First-principles data

Crystal; Space group; Case; Theory; Zero phonon line (hole capture at charge 0) [eV]; Relaxation energy (hole capture at charge 0) [eV]; Mean phonon energy (hole capture at charge 0) [meV]; Lower bound on the Huang Rhys factor (hole capture at charge 0); Classical barrier to nonradiative capture (hole capture at charge 0) [eV]; Emission peak if radiative (hole capture at charge 0) [eV]
ordered Mg0.25Zn0.75Se; #215; Mo_{Zn} defect, alloy with ordered site occupancies; hybrid DFT (HSE06); 1.60; 0.38; 25; 15.2; 0.97; 1.22